formula; space group; case; functional; remark; result; lab value
Ge2AsSe2; R-3m, No. 166; -; r2SCAN+rVV10; -; "crystal density 5.39 g cm⁻³; atomization energy per atom 3.46 eV per atom; total density of states (TDOS) at E_F 0.067 per eV per atom"; Ge2AsSe2 (amorphous): density = 4.59 g/cm³
Ca2LuSnN; P4/mmm, No. 123; -; r2SCAN+rVV10; -; magnetic moment per atom 0.00 Bohr magnetons per atom; -
Cu2HgSiTe4; I-4; (001) surface; DFT-r2SCAN; may be polar; surface energy γ 0.42 J m-2; -
LuCuZnTe3; R3m, No. 160; -; r2SCAN+rVV10; -; magnetic moment per atom 0.00 Bohr magnetons per atom; -
HfSnO4; Pmn21, No. 31; -; DFT-r2SCAN; -; magnetic moment per atom 0.00 Bohr magnetons per atom; -
stannic pyrophosphate; P21/c, No. 14; -; DFT-HSE06; -; ΔH_f -2.15 eV per atom; -
La6Al14Sn18Ge2Sb19; P-3m1, No. 164; -; DFT-r2SCAN; -; "crystal density 5.11 g cm⁻³; energy relative to the most stable decomposition products 38 meV/atom; atomization energy per atom 3.59 eV per atom; total density of states (TDOS) at E_F 0.10 per eV per atom"; -
Ag3Au3Ge10P12; R3m, No. 160; temperature: 300; Boltzmann equation in r2SCAN+rVV10; -; mean fractional phonon linewidth at T = 300 K from r²SCAN Boltzmann transport calculations 8.37 %; -
LiCuBe6Al; P3m1, No. 156; -; DFT-r2SCAN; -; "300 K resistivity of 8-nm-wide square nanowires from r2SCAN, corrected for spin-orbit interaction where applicable 29.3 μΩ-cm; Drude relaxation time at 300 K (r2SCAN, with any spin-orbit correction) 17.3 fs; phonon-limited resistivity at 77 K from the Ziman formula (r2SCAN, including any spin-orbit correction) 0.63 μΩ-cm; Drude plasma frequency from r2SCAN, SOC-corrected where applicable 4.32 eV; phonon-limited TCR at 300 K 0.529 % per K; ratio of worst-direction to best-direction resistivity in r2SCAN, after any SOC correction 1.42"; -
Mn2Ga3AlO8; R-3m, No. 166; -; r2SCAN+U; -; "highest Γ-point phonon frequency without LO–TO splitting 722 cm^-1; relative contribution of the strongest band to the total infrared intensity 31 %; integrated intensity of the strongest infrared band 2801 km/mol per formula unit; volume-normalised total infrared band strength 61.81 km/mol per Å³; frequency of the most intense IR-active mode 346 cm^-1"; -
cadmium phosphorus triselenide; R-3, No. 148; -; rev-vdW-DF2; -; V/N 24.7 Å3/atom; -
B2AsP; I-42d, No. 122; temperature: 300; DFT-HSE06; -; "largest principal value of the lattice thermal conductivity tensor at 300 K (HSE06, phonon BTE) 293.12 W/(m·K); average lattice thermal conductivity without isotope scattering at 300 K from the Boltzmann transport equation using HSE06 306.56 W/(m·K); fractional four-phonon scattering rate Γ_4/Γ_tot of heat-carrying phonons at 300 K from the HSE06 Boltzmann transport equation (BTE) 3.0 %; thermal-conductivity-weighted median phonon mean free path at 300 K from HSE06 BTE calculations 792.3 nm; lattice thermal conductivity κ_a at 300 K (Boltzmann transport, HSE06 hybrid functional) 293.12 W/(m·K); BTE-calculated LTC along the b axis at 300 K using HSE06 293.12 W/(m·K)"; -